Q: What does DFT (r2SCAN) give for the (30-1) surface of TiGeSi10N16 (Pm) (remark: may be polar)?
A: The surface formation energy is 2.23 J/m2.

Task: estimate the DFT (r2SCAN) result for the (001) surface of CuGe12Si16P3 (P1).
Answer: surface formation energy 1.06 J/m2